Computed values

* CoNiCu2 (space group P4mm): RPBE (remark: doubtful: it includes the strain energy of another functional's geometry) formation energy per atom 0.09 eV atom⁻¹
* LiBaLaTeO6 (space group F-43m): r²SCAN+D4 formation energy per atom -2.61 eV atom⁻¹
* O3-NaTiO2 (space group R-3m): MACE-MPA-0 (machine-learned potential) cell volume per atom 10.9 Å3/atom
* FeNiB2 (space group Pmn21), uniaxially strained by +0.75% along [100]: CHGNet 0.3.0 (machine-learned potential) E_strained − E_unstrained 0.236 meV per atom, uniaxial stress (tension positive) 1.212 GPa